{"formula": "amorphous InGaZnO4 of low density (5.24 g/cm³)", "case": "O atom (bonded to 1 Ga and 2 Zn at 1.82 to 1.97 Å), defect-free, quenched sample 7", "xc": "HSE06 on r2SCAN geometries", "remark": "such values missed their lab check; a learned potential made the glass", "nuclear quadrupole coupling constant C_Q of ¹⁷O [MHz]": 5.06}
{"formula": "aqueous-phase ligand exchange between [SnF₂(H₂O)] and F⁻ yielding [SnF₃]⁻ + H₂O", "xc": "ωB97M-V/SMD//B3LYP-D4 with 12 explicit outer waters plus a DLPNO-CCSD(T) correction found without them", "remark": "the same calculation in ωB97M-V/SMD missed its lab check; the method's mean absolute error on like measurements is 2.3 log units", "log K for binding at 25 °C": 2.9}
{"formula": "Cl substituting for Al at the metastable form of the Σ5 (310)[001] symmetric tilt grain boundary in θ-CuAl2", "case": "substituting for Al 0.8 Å from the boundary plane, one solute atom per 0.91 nm²", "xc": "DFT-r2SCAN", "remark": "not checked against measurements; a lower structure may exist; the solute relaxes over 1 Å off that site", "segregation energy E_seg (zero: solute substituting in bulk CuAl₂, negative: bound) [eV]": -0.65}
{"formula": "amorphous InGaZnO_x (In/Ga/Zn molar ratio 1/2/1)", "case": "O atom (of a hydroxyl; neighbours In at 2.17 Å (which has 6 O), In at 2.21 Å (6 O), In at 2.63 Å (5 O); H at 0.972 Å; 0.97 Å from the defect) at an O vacancy holding two H (charge +2; as one H on metal and a hydroxyl; the missing O was bonded to 2 In, 1 Ga and 1 Zn; nearest metals Zn at 2.0 Å, Ga at 2.1 Å, In at 2.5 Å, In at 2.9 Å and Ga at 3.2 Å)", "xc": "LAK on r2SCAN geometries", "remark": "such values missed their lab check; a learned potential made the glass", "nuclear quadrupole coupling constant C_Q of ¹⁷O [MHz]": -6.36, "EFG asymmetry parameter η": 0.21}